Computed values

At the HSE06 level, ordered MoSe<sub>0.5</sub>Te<sub>1.5</sub> (space group P1) shows a computed largest gap near E<sub>F</sub> of 1.176 eV and a computed HOMO-LUMO gap of 1.176 eV.

At the r2SCAN level, substitutional S on the O site (SO) (site 1 of 2) in Ca1 O6 Te1 Zn2 (space group R3) (site fraction 1/24) (remark: doubtful: the cell isn't fully relaxed) shows a substitutional energy of 2.80 eV.